Computed values

Compound; Space group; Functional; Result
Co2Sc3Zr; Pmc2_1, orthorhombic; DFT (r2SCAN); "electric field gradient (EFG) V_zz at zirconium nuclei 3.85 ×10²¹ V/m²; EFG asymmetry parameter η at the Zr site 0.87; magnitude of the Zr quadrupole coupling constant 16.4 MHz; max. NQR freq. (Zr) 4.42 MHz"
La2MgP3Pd4; P-4m2, tetragonal; DFT (r2SCAN); "real part of the relative permittivity at 633 nm 3.6; imaginary dielectric function ε_2(633 nm) 14"
AgMg2Pd6; P4_2/mnm, tetragonal; DFT (r2SCAN); "lightness in the CIE L*a*b* color space 81; a* value 1; b* 4; metric chroma C*_ab 4"
AlCN2Ti4; P6_3/mmc, hexagonal; DFT (r2SCAN); "Im ε_inter at ħω = 3 eV 13; Im ε_inter at ħω = 5 eV 10"
FeNiGe; P21/m; DFT (r2SCAN); "local magnetic moment on Fe 2.69 μ_B; local magnetic moment on Ni 0.20 μ_B; local magnetic moment on Ge -0.04 μ_B"
Na2AgU2Se6; C2/m; r²SCAN+rVV10; "electron effective mass for density of states calculations 3.2 m0; N_c at 300 K 1.5e+20 cm⁻³; E(next same-spin CB) − E(lowest CB) 0.02 eV; m_h* 1.4 m0; hole density-of-states effective mass 2.3 m0; VB effective density of states at 300 K 8.7e+19 cm⁻³"
CsKPuBr6; P-31c; r²SCAN+rVV10 shifted to the HSE06 gap; "theoretical absorption onset relative to the band gap 0.33 eV; photon energy at which the direct absorption coefficient reaches 10 μm⁻¹ 3.07 eV; absorption coefficient at 589 nm from direct transitions 0.00 per μm; ideal solar cell efficiency for a 0.5 μm thick absorber with direct absorption only 10.5 %"
Sr2AuGa5; Cmcm; DFT (r2SCAN); "Im ε_inter at ħω = 0.5 eV 76; Im ε_inter at ħω = 0.75 eV 62; Im ε_inter at ħω = 1 eV 37; Im ε_inter at ħω = 1.25 eV 34; Im ε_inter at ħω = 1.5 eV 28; Im ε_inter at ħω = 2 eV 22"
CaHf7O15; P-1, triclinic; DFT (r2SCAN); "5d orbital population per Hf atom (occupied states) 1.7; occupied Hf 5d band center relative to the valence band maximum -3.42 eV; 2p orbital population per O atom (occupied states) 5.0; occupied O 2p band center relative to the valence band maximum -2.38 eV"
F6MgSe; P2_1/c, monoclinic; DFT (r2SCAN); C46 -0.1 GPa
Ge2PtSr2; C2/m, monoclinic; DFT (r2SCAN); "Fermi-level DOS projected onto Sr 4d orbitals (per eV per Sr atom) 0.26; Fermi-level DOS projected onto Pt 5d orbitals (per eV per Pt atom) 0.23; Fermi-level DOS projected onto Ge 4s orbitals (per eV per Ge atom) 0.014; Fermi-level DOS projected onto Ge 4p orbitals (per eV per Ge atom) 0.46"
Te8Ti5; C2/m, monoclinic; r²SCAN+rVV10; ΔH_f -0.87 eV per atom
Ir4PdTi5; P4/mmm, tetragonal; DFT (r2SCAN); "electric field gradient (EFG) V_zz at palladium nuclei 2.86 ×10²¹ V/m²; EFG asymmetry parameter η at the Pd site 0.00; magnitude of the Pd quadrupole coupling constant 45.7 MHz; max. NQR freq. (Pd) 13.7 MHz"
CsHgPuS3; Cmcm; r²SCAN+rVV10; "occupied Pu 5f band center relative to the valence band maximum -0.73 eV; 3p orbital population per S atom (occupied states) 4.8; occupied S 3p band center relative to the valence band maximum -2.97 eV"
Hf4In5Rh2; P2/m, monoclinic; DFT (r2SCAN); "first-neighbor distance r(Hf–Rh) 2.66 Å; first-neighbor distance r(Rh–In) 2.84 Å; minimum In–In interatomic distance 2.99 Å"
B2CEuNi2; I4/mmm, tetragonal; DFT (r2SCAN); "average Bader volume of Eu 15.8 Å³; average Bader volume of Ni 12.0 Å³; average Bader volume of B 6.6 Å³; average Bader volume of C 13.8 Å³"